Simulation summary

* an isolated pair of neutral Al and Pd atoms, lowest electronic state found, the interaction energy over the bare nuclei's repulsion: scalar-relativistic r2SCAN (remark: not checked against measurements) screening function (0.5 Å apart) 0.0658, screening function (0.6 Å apart) 0.0449, screening function (0.7 Å apart) 0.0317, screening function (0.8 Å apart) 0.0227, screening function (0.9 Å apart) 0.0162, screening function (1 Å apart) 0.0112
* argon–antimony neutral-atom pair in isolation, lowest electronic state found, interaction energy divided by the bare nuclear Coulomb repulsion: scalar-relativistic r2SCAN (remark: not checked against measurements) screening function (2 Å apart) 0.000699, screening function (2.2 Å apart) 0.000465, screening function (2.4 Å apart) 0.000362, screening function (2.6 Å apart) 0.000224, screening function (2.8 Å apart) 0.000134, screening function (3 Å apart) 7.78e-05
* chlorine–zirconium neutral-atom pair in isolation, lowest electronic state found, interaction energy divided by the bare nuclear Coulomb repulsion: scalar-relativistic r2SCAN (remark: not checked against measurements) screening function (0.25 Å apart) 0.191, screening function (0.3 Å apart) 0.150, screening function (0.35 Å apart) 0.122, screening function (0.4 Å apart) 0.0997, screening function (0.45 Å apart) 0.0798, screening function (0.5 Å apart) 0.0646
* lithium–manganese neutral-atom pair in isolation, lowest electronic state found, interaction energy divided by the bare nuclear Coulomb repulsion: scalar-relativistic r2SCAN (remark: not checked against measurements) screening function (2.2 Å apart) -0.000158, screening function (2.4 Å apart) -0.000488
* molybdenum–palladium neutral-atom pair in isolation, lowest electronic state found, interaction energy divided by the bare nuclear Coulomb repulsion: scalar-relativistic r2SCAN (remark: not checked against measurements) screening function (2.2 Å apart) -0.000114
* an isolated pair of neutral Cr and Sr atoms, lowest electronic state found, the interaction energy over the bare nuclei's repulsion: scalar-relativistic r2SCAN (remark: not checked against measurements) screening function (2 Å apart) 0.000370, screening function (2.2 Å apart) 0.000239, screening function (2.4 Å apart) 0.000109, screening function (2.6 Å apart) 5.95e-06, screening function (2.8 Å apart) -6.6e-05
* iodine–barium neutral-atom pair in isolation, lowest electronic state found, interaction energy divided by the bare nuclear Coulomb repulsion: scalar-relativistic r2SCAN (remark: not checked against measurements) screening function (2.4 Å apart) -5.16e-05, screening function (2.6 Å apart) -0.000169
* an isolated pair of neutral B and Br atoms, lowest electronic state found, the interaction energy over the bare nuclei's repulsion: scalar-relativistic r2SCAN (remark: not checked against measurements) screening function (1.5 Å apart) -0.00124, screening function (1.6 Å apart) -0.00219